PBEsol+DMFT gives a (010) slab of nickel metavanadate (Amm2) (5.3 Å thick film) a maximum PM-phase persistent d-shell moment of 1.876 Bohr magnetons and a highest instantaneous on-site magnetic moment of the d electrons of 1.919 Bohr magnetons.
r2SCAN+rVV10 gives Ag_Pd in palladium diselenide (P2₁/c) (site fraction 1/12) (remark: doubtful: it includes the strain energy of another functional's geometry) an energy of substitution of 1.3 eV.
HSEsol gives the (100) surface of Na2AgPO4 (I-42m) (12.1 Å film) an electron affinity of 3.6 eV.
DFT-LDA predicts that the (11-20) surface of MgPb3S4 (R-3m) (8.1 Å film) has an IP of 5.0 eV.
HSE predicts that Zr_Sc in ScFe₂CP (Cmcm) (site fraction 1/6) has a D(E) averaged from about 0.4 eV below to about 0.4 eV above EF of 0.292 states/eV per atom.
mBJ gives a neutral Al vacancy in GaAl6BN8 (F-43m) (32-atom cell) a total spin magnetic moment of the cell of 3 Bohr magnetons and a highest spin magnetic moment among all atomic sites of 0.588 Bohr magnetons.
MS0 gives ordered AgIn₀.₅Ga₀.₅Se₀.₅Te₁.₅ (P1) a mean atomic volume of 30 Å³/atom.
r²SCAN predicts that Sc₆S₅ (C2/m) has a cell parameter a of 6.313 angstrom, a length of lattice vector b of 10.91 angstrom, a lattice constant c of 6.321 angstrom, a mass density of 3.478 g cm⁻³, a mean nearest-neighbour (NN) spacing of 2.541 angstrom and a conventional unit cell angle β of 109.5 deg.
r²SCAN predicts that a neutral Hf vacancy (site 2 of 2) in a sheet of Hf2ZrS4Se2 (36-atom cell) has a thickness t measured between outermost atomic centres of 3.731 angstrom, a mean outward NN displacement Δr around the defect of -0.104 angstrom and a maximum atomic displacement in the host lattice of 0.827 angstrom.
HSE gives Ge substituting for In in CuHg2InS4 (Pmn21) (1 in 4) (remark: doubtful: it includes the strain energy of another functional's geometry) an energy of substitution of 2.0 eV.
SG4 predicts that a (110) slab of Ti₃MoNi₂ (P4/mmm) (8.7 Å thick film) (remark: doubtful: it includes the strain energy of another functional's geometry) has a surface formation energy of 2.3 J/m2.
r²SCAN predicts that Hf_Ta[0] (site 1 of 3) in HfTa₅Mo₆ (Immm) (24-atom cell, chemical potentials of the pure elements) has a formation energy E_f of 0.6 eV.
HSE gives the (010) surface of MgIrP (P21/c) (7.7 Å film) (remark: doubtful: it includes the strain energy of another functional's geometry) a surface formation energy of 1.5 J/m2.
BEEF-vdW predicts that Rb₂LaOsO₆ (Fm-3m) has a D(E) averaged from about 0.4 eV below to about 0.4 eV above EF of 0.520 states/eV per atom.
DFT-LDA gives K2TlPO4 (Imm2) (remark: doubtful) a CBM effective mass of 0.97 m₀.
HSE gives a (101) slab of Mg₄FeRh₅ (P4/mmm) (12.0 Å thick film) (remark: doubtful: it includes the strain energy of another functional's geometry) a surface formation energy of 2.0 J/m2.
r²SCAN gives N substituting for O (4-fold site) in Rb2Li2ThO4 (C2/m) (1 in 16) a total spin magnetic moment of the cell of 1 Bohr magnetons and a highest spin magnetic moment among all atomic sites of 0.688 Bohr magnetons.
WC predicts that a (110) slab of Al₂GeS (I-42d) (7.9 Å thick film) has an IP of 4.9 eV.
N12 predicts that Ba₄HfSn₂RuO₁₂ (R-3m) has a highest spin magnetic moment among all atomic sites of 1.362 Bohr magnetons.
GGA-PBEsol predicts that a (110) slab of RhNi₄ (I4/mmm) (3.6 Å thick film) has a mean nearest-neighbour (NN) spacing of 2.366 angstrom, a geometric slab thickness excluding atomic radii of 1.824 angstrom and a minimum interatomic distance of 2.332 angstrom.
r²SCAN gives Bi_Te (site 1 of 2) in ordered Y₂Si₀.₅Ge₀.₅Te (P2/m) (site fraction 1/8) a cell parameter a of 7.347 angstrom, a length of lattice vector b of 4.243 angstrom, a lattice constant c of 7.528 angstrom, a doped-site bond distance d_avg, averaged over the 6 nearest neighbours of 3.145 angstrom and a per-atom volume change ΔV/V0 of 0.119 %.
r²SCAN predicts that a (110) slab of Pd₄Au₄Bi (I4/mmm) (12.3 Å thick film) has a mean nearest-neighbour (NN) spacing of 2.815 angstrom, a geometric slab thickness excluding atomic radii of 10.36 angstrom and a minimum interatomic distance of 2.774 angstrom.
r²SCAN gives a (100) slab of MoIr₈ (I4/mmm) (16.3 Å thick film) a calculated band gap of 0.0 eV.
HSE gives a neutral Zn vacancy (site 2 of 8) in Zn2SeTe (R3m) (48-atom cell) (remark: doubtful: the run may have ended in a false, metastable or unconverged electronic or spin state) a calculated gap between the highest occupied and lowest unoccupied levels of 0.000 eV.
HSE gives Lu substituting for La in La3YO6 (R-3) (1 in 12) a calculated largest spacing between adjacent energy levels near the Fermi level of 5.338 eV and a calculated gap between the highest occupied and lowest unoccupied levels of 5.338 eV.
MACE-MPA-0 (machine-learned potential) predicts that a (001) slab of Y₂Al₃Si₂ (C2/m) (19.3 Å thick film) has a surface formation energy of 1.3 J/m2.
r²SCAN gives the (101) surface of V3Mo2Rh (P4/mmm) (8.6 Å film) a surface formation energy of 3.0 J/m2.
DFT-LDA gives V₄N₂PAs (P-6m2) a D(E) averaged from about 0.4 eV below to about 0.4 eV above EF of 0.739 states/eV per atom.
Experimentally, undoped In0.5Ga0.5Sb (alloy, F-43m) has a band gap of 0.34 eV. HSE predicts that Al_In (site 2 of 2) in ordered In₀.₅Ga₀.₅Sb (Pmn2₁) (site fraction 1/8) has a calculated largest spacing between adjacent energy levels near the Fermi level of 0.502 eV and a calculated gap between the highest occupied and lowest unoccupied levels of 0.502 eV.
r2SCAN+D3(BJ) predicts that a sheet of Y2CBr2 (R-3m) (3 layers) has a calculated band gap of 1.2 eV.
HSE predicts that Mg₂RuCoSb₂ (C2/c) (remark: doubtful: the cells may be in different spin or electronic states, so their differences needn't come from the stated change) has a highest spin magnetic moment among all atomic sites of 1.181 Bohr magnetons.
HSE gives Cr_Cu in a sheet of copper germanate (site fraction 1/6) (remark: doubtful: differences from other cells or methods may come from unequal k-meshes, smearings or other settings) a highest spin magnetic moment among all atomic sites of 3.058 Bohr magnetons.